Simulation summary

Task: estimate the r²SCAN+rVV10 result for a surface W atom (bonded to 10 W, and to C of the adsorbate; level with the adsorbate-free surface's top heavy atom) beside reacted COS (split into CO (on W) and S (on W)) on clean W(110) (θ = 0.88 nm⁻²) (remark: other products may be lower).
Answer: lower end of the W–W bond-length range 2.72 angstrom, longest W–W bond 3.20 angstrom and bond length between surface W and adsorbate C 1.96 angstrom